Crystal	Space group	System	Theory	Remark	Result
Cd3SSeTe	Imm2	-	r2SCAN	-	lowest optical phonon at the zone centre (negative if imaginary) 35.48 cm⁻¹; mean lattice thermal conductivity at 300 K 4.523 W/(m K); mean lattice thermal conductivity at 300 K with a single isotope of each element 4.598 W/(m K)
In2GaAlSb2AsP	Cm	-	PBEsol	-	energy of formation -0.17 eV per atom
TiNb2Mo3	Cmm2, No. 35	+3.6% equibiaxial strain in (100), other strain components zero	r2SCAN	-	lowest optical phonon at the zone centre (negative if imaginary) 58.20 cm⁻¹
MnTiF6	Fm-3m	+2% uniaxial strain along [111], other dimensions held	PBEsol	without LO-TO splitting	top optical phonon 603 cm⁻¹
Mg2ZrIn	P4/mmm, No. 123	-	HSE06	-	bulk modulus 55 GPa
alpha-AgGaO2	R-3m, No. 166	-3% (0001) biaxial strain	vdW-DF-C09	-	energy relative to the unstrained cell 22.14 meV/atom; mean in-plane stress, positive in tension -10.37 GPa
Ga2AlAs3	F222, No. 22	-	r2SCAN	-	lattice constant a 2.967 Å; lattice constant b 7.069 Å; lattice constant c 21.33 Å; density 5.808 g/cm³; mean distance to the nearest neighbour 2.590 Å; mean distance from As to its 6 nearest neighbours 2.732 Å
Ga6BAs7	R3m	-	PET-MAD-S 1.6 (machine-learned potential)	-	bulk modulus 69 GPa